Within r2SCAN+rVV10, AlC4N2H4Br3 [C2/c] is found to have a number of electrons in occupied 3p states per Al atom of 1.0, an occupied Al 3p band center relative to the valence band maximum of -2.72 eV, a number of electrons in occupied 2p states per C atom of 2.7, an occupied C 2p band center relative to the valence band maximum of -5.47 eV, a number of electrons in occupied 2p states per N atom of 3.6 and an occupied N 2p band center relative to the valence band maximum of -5.26 eV.